Computed values

formula; method; remark; log10 of the high-pressure-limit rate constant in s⁻¹ at 200 °C; log10 of the high-pressure-limit rate constant in s⁻¹ at 300 °C; log10 of the high-pressure-limit rate constant in s⁻¹ at 400 °C
gas-phase reaction BiH2(NMe2) → BiH + HNMe2; transition-state theory on ωB97M-V//PBE0-D3(BJ); "not checked against measurements; the products need a change of spin"; -2.6; 0.2; 2.1
gas-phase reaction BH2(NEt2) → BH2(NHEt) + C2H4; transition-state theory on ωB97M-V//PBE0-D3(BJ); not checked against measurements; -26.0; -19.0; -14.0
the gas-phase reaction SiF3(OtBu) → SiF3(OH) + Me2C=CH2; transition-state theory on CCSD(T)//PBE0-D3(BJ); not checked against measurements; -9.7; -5.5; -2.5
gas-phase reaction SiH3(CH2tBu) → SiH2 + neopentane; transition-state theory on ωB97M(2)//PBE0-D3(BJ); not checked against measurements; -18.9; -13.2; -9.2
gas-phase reaction Ge(NiPr2)4 → Ge(NHiPr)(NiPr2)3 + propene; transition-state theory on ωB97M(2)//PBE0-D3(BJ); not checked against measurements; -16.6; -11.4; -7.8
gas-phase reaction SnMe3(tBu) → SnHMe3 + Me2C=CH2; transition-state theory on ωB97M(2)//PBE0-D3(BJ); not checked against measurements; -24.0; -17.4; -12.7
the gas-phase reaction BH2(nPr) → BH + C3H8; transition-state theory on PBE0-D3(BJ); not checked against measurements; -29.3; -21.9; -16.6
gas-phase reaction In(nPr)3 → InH(nPr)2 + propene; transition-state theory on r2SCAN-D4//PBE0-D3(BJ); not checked against measurements; -0.2; 2.3; 4.0